PBEsol on r2SCAN+rVV10 geometries gives Ruddlesden-Popper Sr2TiO4 with 4 Ca for Sr in 4 formula units (lowest arrangement found, stress-free, space group P-421m, the ideal Ruddlesden-Popper cell's axes a ≤ b) (remark: not checked against measurements) a mean Born effective charge of Ti along a of 6.95 e, a mean Born effective charge of Ti along b of 6.95 e, a mean Born effective charge of Ti along c of 5.21 e, a mean Born effective charge of O along a of -2.91 e, a mean Born effective charge of O along b of -2.91 e and a mean Born effective charge of O along c of -2.64 e. PBEsol on r2SCAN+rVV10 geometries gives Al/Cl co-substituted anatase TiO2 with 1 Al on the Ti sublattice and 1 Cl on the O sublattice per 8 f.u. (most stable configuration found, fully relaxed cell, P1 symmetry, ideal anatase axes with a ≤ b) (remark: not checked against measurements) a mean Born effective charge of Ti along a of 6.25 e, a mean Born effective charge of Ti along b of 5.53 e, a mean Born effective charge of Ti along c of 5.45 e, a mean Born effective charge of Al along a of 3.59 e, a mean Born effective charge of Al along b of 3.75 e and a mean Born effective charge of Al along c of 3.50 e. PBEsol on r2SCAN+rVV10 geometries predicts that rutile TiO2 with 1 Hf for Ti in 8 formula units ((001) film at -2% biaxial strain, space group C2/m, the ideal rutile cell's axes a ≤ b) (remark: not checked against measurements) has a mean Born effective charge of Ti along a of 6.29 e, a mean Born effective charge of Ti along b of 6.29 e, a mean Born effective charge of Ti along c of 7.36 e, a mean Born effective charge of Hf along a of 6.03 e, a mean Born effective charge of Hf along b of 6.03 e and a mean Born effective charge of Hf along c of 6.99 e. PBEsol on r2SCAN+rVV10 geometries gives rutile TiO2 with 1 Al for Ti and 1 Ta for Ti in 8 formula units (lowest arrangement found, (101) film clamped to the lattice of IrO2, space group P1, the ideal rutile cell's axes) (remark: not checked against measurements; for one orientation of the dopants) a mean Born effective charge of Ti along a of 6.18 e, a mean Born effective charge of Ti along b of 5.88 e, a mean Born effective charge of Ti along c of 6.94 e, a mean Born effective charge of Al along a of 3.67 e, a mean Born effective charge of Al along b of 3.55 e and a mean Born effective charge of Al along c of 4.20 e. PBEsol on r2SCAN+rVV10 geometries gives perovskite-type SrTiO3 in which barium replaces 1 of the strontium atoms in 4 formula units ((110) film clamped to the lattice of SrRuO3, space group Pm, pseudocubic axes a ≤ b) (remark: not checked against measurements; functionals give different space groups; for one orientation of the dopants) a mean Born effective charge of Ti along a of 6.89 e, a mean Born effective charge of Ti along b of 6.89 e, a mean Born effective charge of Ti along c of 7.14 e, a mean Born effective charge of O along a of -3.17 e, a mean Born effective charge of O along b of -3.17 e and a mean Born effective charge of O along c of -3.25 e. PBEsol on r2SCAN+rVV10 geometries predicts that a perovskite SrTiO3/SrZrO3 (111) superlattice (alternating slabs of 1 and 1 cation planes, no applied stress, P21/c, pseudocubic basis (a ≤ b ≤ c)) (remark: not checked against measurements) has a mean Born effective charge of Ti along a of 6.60 e, a mean Born effective charge of Ti along b of 6.58 e, a mean Born effective charge of Ti along c of 6.58 e, a mean Born effective charge of O along a of -3.01 e, a mean Born effective charge of O along b of -3.02 e and a mean Born effective charge of O along c of -3.02 e. PBEsol on r2SCAN+rVV10 geometries gives perovskite SrTiO3 with 1 Sr replaced by La and 1 Ti by Al in a supercell of 4 formula units (lowest arrangement found, (111) film at 0% biaxial strain, space group P1, pseudocubic axes a ≤ b ≤ c) (remark: not checked against measurements; for one orientation of the dopants) a mean Born effective charge of Ti along a of 6.35 e, a mean Born effective charge of Ti along b of 6.61 e, a mean Born effective charge of Ti along c of 6.46 e, a mean Born effective charge of Al along a of 3.92 e, a mean Born effective charge of Al along b of 3.85 e and a mean Born effective charge of Al along c of 3.98 e. PBEsol on r2SCAN+rVV10 geometries gives (Al, Ta) co-doped rutile TiO2 with 1 Al and 1 Ta on Ti sites in 8 formula units (most stable configuration found, (001)-oriented film, +2% in-plane biaxial strain, Cm symmetry, axes of the ideal rutile cell, a ≤ b) (remark: not checked against measurements) a mean Born effective charge of Ti along a of 5.59 e, a mean Born effective charge of Ti along b of 5.59 e, a mean Born effective charge of Ti along c of 6.91 e, a mean Born effective charge of Al along a of 3.57 e, a mean Born effective charge of Al along b of 3.57 e and a mean Born effective charge of Al along c of 4.26 e. PBEsol on r2SCAN+rVV10 geometries gives the 8-formula-unit anatase TiO2 supercell with 1 Si substituted for Ti (film orientation: (001), biaxial strain: +2%, space group: P-42m, axes: ideal anatase cell with a ≤ b) (remark: not checked against measurements) a mean Born effective charge of Ti along a of 6.21 e, a mean Born effective charge of Ti along b of 6.21 e, a mean Born effective charge of Ti along c of 5.71 e, a mean Born effective charge of Si along a of 4.93 e, a mean Born effective charge of Si along b of 4.93 e and a mean Born effective charge of Si along c of 4.33 e. PBEsol on r2SCAN+rVV10 geometries predicts that perovskite-type BaTiO3 in which tin replaces 6 of the titanium atoms in 8 formula units (single SQS, zero stress, space group P4mm, pseudocubic axes a ≤ b ≤ c) (remark: not checked against measurements) has a mean Born effective charge of Ti along a of 5.79 e, a mean Born effective charge of Ti along b of 5.79 e, a mean Born effective charge of Ti along c of 5.31 e, a mean Born effective charge of O along a of -2.57 e, a mean Born effective charge of O along b of -2.57 e and a mean Born effective charge of O along c of -2.49 e. PBEsol on r2SCAN+rVV10 geometries gives a rutile cell of 8 TiO2 formula units in which tin replaces 1 of the titanium atoms (P1 phase, (001) thin film with +2% in-plane biaxial strain, axes as in undistorted rutile, a ≤ b) (remark: not checked against measurements) a mean Born effective charge of Ti along a of 5.63 e, a mean Born effective charge of Ti along b of 5.68 e, a mean Born effective charge of Ti along c of 7.33 e, a mean Born effective charge of Sn along a of 4.77 e, a mean Born effective charge of Sn along b of 4.61 e and a mean Born effective charge of Sn along c of 5.20 e. PBEsol on r2SCAN+rVV10 geometries gives the 8-formula-unit anatase TiO2 supercell with 2 Te substituted for Ti (one special quasirandom structure, stress-free, space group P-1, axes of the ideal anatase cell ordered a ≤ b) (remark: not checked against measurements) a mean Born effective charge of Ti along a of 5.64 e, a mean Born effective charge of Ti along b of 5.93 e, a mean Born effective charge of Ti along c of 5.44 e, a mean Born effective charge of Te along a of 4.06 e, a mean Born effective charge of Te along b of 5.17 e and a mean Born effective charge of Te along c of 6.92 e. PBEsol on r2SCAN+rVV10 geometries predicts that TiO2 (anatase, 16 f.u.) with Ti partially replaced by 1 Ba and 2 Ta (most stable configuration found, fully relaxed cell, P1 symmetry, ideal anatase axes with a ≤ b) (remark: not checked against measurements) has a mean Born effective charge of Ti along a of 6.06 e, a mean Born effective charge of Ti along b of 6.07 e, a mean Born effective charge of Ti along c of 5.19 e, a mean Born effective charge of Ta along a of 7.03 e, a mean Born effective charge of Ta along b of 7.31 e and a mean Born effective charge of Ta along c of 6.69 e. PBEsol on r2SCAN+rVV10 geometries predicts that anatase TiO2 with 2 In for Ti and 1 O vacancy in 16 formula units (lowest arrangement found, stress-free, space group Pm, the ideal anatase cell's axes a ≤ b) (remark: not checked against measurements) has a mean Born effective charge of Ti along a of 6.01 e, a mean Born effective charge of Ti along b of 6.30 e, a mean Born effective charge of Ti along c of 5.45 e, a mean Born effective charge of In along a of 3.18 e, a mean Born effective charge of In along b of 3.95 e and a mean Born effective charge of In along c of 3.80 e. PBEsol on r2SCAN+rVV10 geometries predicts that (Er, F) co-doped rutile TiO2 with 1 Er replacing Ti and 1 F replacing O in 8 formula units (most stable configuration found, cell and ions fully relaxed, Cm symmetry, ideal rutile axes (a ≤ b)) (remark: not checked against measurements) has a mean Born effective charge of Ti along a of 5.75 e, a mean Born effective charge of Ti along b of 5.75 e, a mean Born effective charge of Ti along c of 6.74 e, a mean Born effective charge of Er along a of 4.26 e, a mean Born effective charge of Er along b of 4.26 e and a mean Born effective charge of Er along c of 5.04 e. PBEsol on r2SCAN+rVV10 geometries gives perovskite-type SrTiO3 in which barium replaces 1 of the strontium atoms in 4 formula units (Pm phase under (110) epitaxial strain of 0%, referred to pseudocubic axes a ≤ b) (remark: not checked against measurements; for one orientation of the dopants) a mean Born effective charge of Ti along a of 6.92 e, a mean Born effective charge of Ti along b of 6.92 e, a mean Born effective charge of Ti along c of 6.98 e, a mean Born effective charge of O along a of -3.18 e, a mean Born effective charge of O along b of -3.18 e and a mean Born effective charge of O along c of -3.20 e.